{"compound": "Mo3PtGeSi3", "space_group": "P4mm", "method": "r²SCAN", "average DOS within approximately ±0.2 eV of the Fermi level [states/eV per atom]": 0.677}
{"compound": "orthorhombic Ti2CoP", "space_group": "Amm2, orthorhombic", "method": "vdW-DF-cx", "average DOS within approximately ±0.2 eV of the Fermi level [states/eV per atom]": 1.180, "average electron speed at the Fermi level [10⁵ m/s]": 1.945}
{"compound": "monoclinic VTi3Si2Ge2", "space_group": "Pm, monoclinic", "system": "at the lattice parameters of ZrTi3Si2Ge2", "method": "r2SCAN+D3(BJ)", "average DOS within approximately ±0.2 eV of the Fermi level [states/eV per atom]": 0.615}
{"compound": "tetragonal PbCoCu2O4", "space_group": "P4/mmm, tetragonal", "method": "optB86b-vdW", "average DOS within approximately ±0.2 eV of the Fermi level [states/eV per atom]": 0.563, "spin polarization near E_F [%]": -67.25, "maximum atom-resolved spin moment [μ_B]": 1.337}
{"compound": "hexagonal Hf2GaN", "space_group": "P6_3/mmc, hexagonal", "system": "+1% strain applied along the [1-100] axis", "method": "WC", "average DOS within approximately ±0.2 eV of the Fermi level [states/eV per atom]": 0.302}
{"compound": "tetragonal NbRe4", "space_group": "I4/mmm, tetragonal", "method": "HSE06", "average DOS within approximately ±0.2 eV of the Fermi level [states/eV per atom]": 0.746}
{"compound": "orthorhombic NbCu", "space_group": "Pmmn, orthorhombic", "method": "GGA-PBEsol", "average DOS within approximately ±0.2 eV of the Fermi level [states/eV per atom]": 0.616, "average electron speed at the Fermi level [10⁵ m/s]": 3.647, "G_VRH [GPa]": 50.38, "E_VRH [GPa]": 137.9, "polarization-averaged intraband plasma energy [eV]": 4.355, "direction-averaged resistivity scaling figure of merit (ρ_0λ) [10⁻¹⁶ Ω m²]": 11.76}
{"compound": "cubic V3Al", "space_group": "Pm-3n, cubic", "method": "rSCAN", "average DOS within approximately ±0.2 eV of the Fermi level [states/eV per atom]": 1.126, "spin polarization near E_F [%]": -26.86, "maximum atom-resolved spin moment [μ_B]": 0.518}
{"compound": "rhombohedral Mo2Si3C5", "space_group": "R3m, rhombohedral", "method": "HISS", "average DOS within approximately ±0.2 eV of the Fermi level [states/eV per atom]": 0.213}
{"compound": "cubic W3Ta", "space_group": "Pm-3n, cubic", "method": "MS-B86bl", "remark": "doubtful", "average DOS within approximately ±0.2 eV of the Fermi level [states/eV per atom]": 0.660}
{"compound": "TaRhFe", "space_group": "P63/mmc", "method": "LDA", "average DOS within approximately ±0.2 eV of the Fermi level [states/eV per atom]": 0.692}
{"compound": "tetragonal TiNbAl6", "space_group": "P4/mmm, tetragonal", "method": "LDA", "average DOS within approximately ±0.2 eV of the Fermi level [states/eV per atom]": 0.289}